{"formula": "bare Mo(110)", "case": "reaction Hf(NMe2)4 → C8H23HfN4* + H* (by C-H scission; Hf(NMe2)4 = tetrakis(dimethylamido)hafnium) at a full inhibitor layer of butanal (bound by butanal → C4H7O* + ½ H2; 5.9 per nm²), less one molecule per cell,, 1.54 nm² cell", "xc": "r2SCAN+rVV10", "Bader charge of the reacting Mo atom at the transition state [e]": 0.09, "Bader charge of the reacting C atom at the transition state [e]": 0.49, "Bader charge of the reacting H atom at the transition state [e]": -0.29}